First-principles data

Crystal & Space group & System & Theory & Result \\
\hline
Si₅C₃Ge₂ & #119 & under biaxial strain of -0.8% in the (001) plane & DFT-PBEsol & lattice parameter a 3.287 Å; c 25.28 Å; crystal density 3.912 g/cm^3; average nearest-neighbor distance ⟨dNN⟩ 2.007 Å; smallest first-neighbour distance of germanium 2.321 Å; distance from Ge to its farthest first-shell neighbor 2.323 Å \\
NbMo3C2N2 & P3m1 & -0.8% uniaxial strain along [11-20] & DFT-PBEsol & lattice parameter a 2.889 Å; c 11.38 Å; crystal density 8.787 g/cm^3; average nearest-neighbor distance ⟨dNN⟩ 2.165 Å; smallest first-neighbour distance of carbon 2.143 Å; distance from C to its farthest first-shell neighbor 2.235 Å \\
Ca2Sc2CAs2 & P-6m2 & +2.4% uniaxial strain along [0001] & DFT-PBEsol & lattice parameter a 3.938 Å; c 11.95 Å; crystal density 3.433 g/cm^3; average nearest-neighbor distance ⟨dNN⟩ 2.585 Å; smallest first-neighbour distance of carbon 2.274 Å; distance from C to its farthest first-shell neighbor 2.591 Å \\
Li₆SiMoO₈ & #6 & - & DFT-PBE & lattice parameter a 5.012 Å; b lattice parameter 6.345 Å; c 5.462 Å; crystal density 2.808 g/cm^3; average nearest-neighbor distance ⟨dNN⟩ 1.790 Å; β (conventional cell) 90.04 deg \\